Calculated properties

r²SCAN+rVV10 run on C9H9NNaO7PS in P-1 finished: hole DOS mass m_dh = 5.0 m₀, N_v at room temperature = 2.8e+20 cm⁻³, ΔE(VB1–VB2) = 0.28 eV
r²SCAN+rVV10 run on PaSbS4 in C2/m finished: hole DOS mass m_dh = 1.7 m₀, N_v at room temperature = 5.7e+19 cm⁻³, ΔE(VB1–VB2) = 0.99 eV
r²SCAN+rVV10 run on SeAt in P-1 finished: hole DOS mass m_dh = 0.81 m₀, N_v at room temperature = 1.8e+19 cm⁻³, ΔE(VB1–VB2) = 0.99 eV
r²SCAN+rVV10 run on InSCl in P21/c finished: hole DOS mass m_dh = 4.3 m₀, N_v at room temperature = 2.3e+20 cm⁻³, ΔE(VB1–VB2) = 0.00 eV
r²SCAN+rVV10 run on AgAuBr2Cl2 in C2/c finished: hole DOS mass m_dh = 6.9 m₀, N_v at room temperature = 4.6e+20 cm⁻³, ΔE(VB1–VB2) = 0.05 eV
r²SCAN+rVV10 run on InPaSe3 in Cmcm finished: hole DOS mass m_dh = 1.3 m₀, N_v at room temperature = 3.6e+19 cm⁻³, ΔE(VB1–VB2) = 0.13 eV
r²SCAN+U+rVV10 run on CaMnCl4 in P2/m finished: hole DOS mass m_dh = 9.6 m₀, N_v at room temperature = 7.5e+20 cm⁻³, energy offset ΔE to the next same-spin valence band = 0.00 eV
r²SCAN+rVV10 run on AuInTe2 in P-1 finished: hole DOS mass m_dh = 1.5 m₀, N_v at room temperature = 4.6e+19 cm⁻³, ΔE(VB1–VB2) = 0.19 eV
r²SCAN+rVV10 run on InAlSnF6 in Cm finished: hole DOS mass m_dh = 9.6 m₀, N_v at room temperature = 7.5e+20 cm⁻³, ΔE(VB1–VB2) = 1.06 eV
r²SCAN+rVV10 run on Zn(HSeO3)2·2H2O in P21/c finished: hole DOS mass m_dh = 16 m₀, N_v at room temperature = 1.6e+21 cm⁻³, ΔE(VB1–VB2) = 0.00 eV
r²SCAN+rVV10 run on (H3O)Nd(SO4)2 in P21/c finished: hole DOS mass m_dh = 14 m₀, N_v at room temperature = 1.3e+21 cm⁻³, ΔE(VB1–VB2) = 0.00 eV
r²SCAN+rVV10 run on HgNbBr6 in C2/m finished: hole DOS mass m_dh = 7.2 m₀, N_v at room temperature = 4.8e+20 cm⁻³, energy offset ΔE to the next same-spin valence band = 0.68 eV
r²SCAN+rVV10 run on NaAsBr4 in C2/c finished: hole DOS mass m_dh = 2.1 m₀, N_v at room temperature = 7.9e+19 cm⁻³, ΔE(VB1–VB2) = 0.08 eV
r²SCAN+rVV10 run on Tb(HSeO3)(SeO3)·2H2O in P212121 finished: hole DOS mass m_dh = 7.3 m₀, N_v at room temperature = 4.9e+20 cm⁻³, ΔE(VB1–VB2) = 0.00 eV
r²SCAN+rVV10 run on C2H5Li2NO6S in Pna21 finished: hole DOS mass m_dh = 13 m₀, N_v at room temperature = 1.2e+21 cm⁻³, ΔE(VB1–VB2) = 0.00 eV
r²SCAN+rVV10 run on HgSeCl in P-1 finished: hole DOS mass m_dh = 1.2 m₀, N_v at room temperature = 3.5e+19 cm⁻³, ΔE(VB1–VB2) = 0.88 eV
r²SCAN+rVV10 run on NaICl4 (sodium tetrachloroiodate) in C2/c finished: hole DOS mass m_dh = 11 m₀, N_v at room temperature = 9.7e+20 cm⁻³, ΔE(VB1–VB2) = 0.00 eV
r²SCAN+rVV10 run on β-germanium diselenide finished: hole DOS mass m_dh = 3.3 m₀, N_v at room temperature = 1.5e+20 cm⁻³, ΔE(VB1–VB2) = 0.00 eV
r²SCAN+rVV10 run on NH4B11O16(OH)2 in C2/c finished: hole DOS mass m_dh = 8.0 m₀, N_v at room temperature = 5.7e+20 cm⁻³, ΔE(VB1–VB2) = 0.00 eV
r²SCAN+rVV10 run on Hf3TeCl7 in Cm finished: hole DOS mass m_dh = 7.2 m₀, N_v at room temperature = 4.8e+20 cm⁻³, energy offset ΔE to the next same-spin valence band = 0.03 eV
r²SCAN+rVV10 run on MgTeCl6 in C2/m finished: hole DOS mass m_dh = 4.2 m₀, N_v at room temperature = 2.1e+20 cm⁻³, ΔE(VB1–VB2) = 0.62 eV
r²SCAN+rVV10 run on C12H10Br2FeN2O6 in P21/c finished: hole DOS mass m_dh = 13 m₀, N_v at room temperature = 1.1e+21 cm⁻³, energy offset ΔE to the next same-spin valence band = 0.00 eV, E_VBM − E_VBM(opposite spin) = 1.34 eV
r²SCAN+rVV10 run on Ag4SCl2 in P21/m finished: hole DOS mass m_dh = 3.0 m₀, N_v at room temperature = 1.3e+20 cm⁻³, ΔE(VB1–VB2) = 0.58 eV
r²SCAN+rVV10 run on Hf(HPO4)2·H2O in P21/c finished: hole DOS mass m_dh = 9.3 m₀, N_v at room temperature = 7.1e+20 cm⁻³, ΔE(VB1–VB2) = 0.00 eV
r²SCAN+rVV10 run on TaTe2Cl2 in C2/m finished: hole DOS mass m_dh = 3.1 m₀, N_v at room temperature = 1.4e+20 cm⁻³, ΔE(VB1–VB2) = 0.74 eV
r²SCAN+rVV10 run on Sb3O6TeCl in Cm finished: hole DOS mass m_dh = 1.5 m₀, N_v at room temperature = 4.7e+19 cm⁻³, ΔE(VB1–VB2) = 0.44 eV
r²SCAN+rVV10 run on NiN2Se2 in C2/m finished: hole DOS mass m_dh = 2.1 m₀, N_v at room temperature = 7.5e+19 cm⁻³, ΔE(VB1–VB2) = 0.02 eV
r²SCAN+rVV10 run on AgAmBr6 in C2/m finished: hole DOS mass m_dh = 5.3 m₀, N_v at room temperature = 3.1e+20 cm⁻³, energy offset ΔE to the next same-spin valence band = 0.00 eV
r²SCAN+rVV10 run on SnI2 in C2/m finished: hole DOS mass m_dh = 1.1 m₀, N_v at room temperature = 2.8e+19 cm⁻³, ΔE(VB1–VB2) = 0.58 eV
r²SCAN+rVV10 run on NaSnBrCl2 in P21/m finished: hole DOS mass m_dh = 5.6 m₀, N_v at room temperature = 3.3e+20 cm⁻³, ΔE(VB1–VB2) = 0.00 eV
r²SCAN+rVV10 run on AsO2 in P21/m finished: hole DOS mass m_dh = 2.7 m₀, N_v at room temperature = 1.1e+20 cm⁻³, ΔE(VB1–VB2) = 0.00 eV
r²SCAN+rVV10 run on C14H16CdN2O6 in P21/c finished: hole DOS mass m_dh = 4.1 m₀, N_v at room temperature = 2.1e+20 cm⁻³, ΔE(VB1–VB2) = 0.02 eV